DFT results

We ran r²SCAN + T-matrix and Boltzmann transport on a cadmium atom occupying a magnesium lattice site (Cd<sub>Mg</sub>) in Mg1 O1 [Fm-3m, No. 225] (neutral, 1e20 defects/cm³) (remark: this method missed its lab check) and found that its mean phonon-defect scattering rate at 2 THz (mass perturbation only) is 1.8 ns⁻¹, its mean phonon-defect scattering rate at 3 THz (mass perturbation only) is 22 ns⁻¹, its mean phonon-defect scattering rate at 4 THz (mass perturbation only) is 300 ns⁻¹, its mean phonon-defect scattering rate at 6 THz (mass perturbation only) is 76 ns⁻¹, its mean phonon-defect scattering rate at 8 THz (mass perturbation only) is 30 ns⁻¹ and its mean phonon-defect scattering rate at 12 THz (mass perturbation only) is 21 ns⁻¹.
We ran PBEsol (partly with r²SCAN force constants) + T-matrix and Boltzmann transport on F on O's site in wurtzite ZnO [P63mc] (charge +1, no free-carrier scattering, 1e20 defects/cm³) (remark: the same calculation in r2SCAN missed its lab check on dopants that give free carriers; the longest shear waves are probably too slow) and found that its mean phonon-defect scattering rate at 0.5 THz (mass perturbation only) is 2.6e-05 ns⁻¹ and its mean phonon-defect scattering rate at 1 THz (mass perturbation only) is 0.00037 ns⁻¹.
We ran r²SCAN + T-matrix and Boltzmann transport on an iron atom occupying a carbon lattice site (Fe<sub>C</sub>) in zincblende SiC (charge +2, 2 unpaired electrons, Fe relaxed off the site, like an interstitial beside a vacancy, no free-carrier scattering, 1e20 defects/cm³) (remark: this method missed its lab check on dopants that give free carriers; leaves out scattering by the defect's spin or reorientation) and found that its mean phonon-defect scattering rate at 2 THz (mass perturbation only) is 0.18 ns⁻¹, its mean phonon-defect scattering rate at 3 THz (mass perturbation only) is 1.1 ns⁻¹, its mean phonon-defect scattering rate at 4 THz (mass perturbation only) is 4.6 ns⁻¹, its mean phonon-defect scattering rate at 6 THz (mass perturbation only) is 60 ns⁻¹, its mean phonon-defect scattering rate at 8 THz (mass perturbation only) is 120 ns⁻¹ and its mean phonon-defect scattering rate at 12 THz (mass perturbation only) is 46 ns⁻¹.
We ran r²SCAN + T-matrix and Boltzmann transport on a cadmium atom occupying an indium lattice site (Cd<sub>In</sub>) in ZB InP (charge -1, no free-carrier scattering, 1e20 defects/cm³) (remark: this method missed its lab check on dopants that give free carriers) and found that its mean phonon-defect scattering rate at 0.5 THz (mass perturbation only) is 2.3e-05 ns⁻¹, its mean phonon-defect scattering rate at 1 THz (mass perturbation only) is 0.00054 ns⁻¹, its mean phonon-defect scattering rate at 1.5 THz (mass perturbation only) is 0.0064 ns⁻¹, its mean phonon-defect scattering rate at 2 THz (mass perturbation only) is 0.051 ns⁻¹ and its mean phonon-defect scattering rate at 3 THz (mass perturbation only) is 0.062 ns⁻¹.